Calculated properties

Task: estimate the rev-vdW-DF2 result for the surface step MoCl5* + Si* → MoCl4* + SiCl* on the Mo/Si-terminated (110) surface of tetragonal MoSi2.
Answer: stretched Mo-Cl bond length in the TS geometry (bond breaking) 3.80 Å, length of the forming Cl-Si bond in the transition state 2.39 Å, abs(ν_imag) at the TS, rigid slab 36 cm⁻¹, net QTAIM charge on the adsorbate in the transition state -1.07 e and ZPE difference between transition state and initial state -0.01 eV

Task: estimate the rev-vdW-DF2 result for the reaction MoCp2Cl2* + BH2* → MoCp2Cl* + BH2Cl* on Mo(110) (remark: further bonds break past the saddle).
Answer: stretched Mo-Cl bond length in the TS geometry (bond breaking) 3.48 Å, length of the forming Cl-B bond in the transition state 1.90 Å, abs(ν_imag) at the TS, rigid slab 47 cm⁻¹ and ZPE difference between transition state and initial state 0.00 eV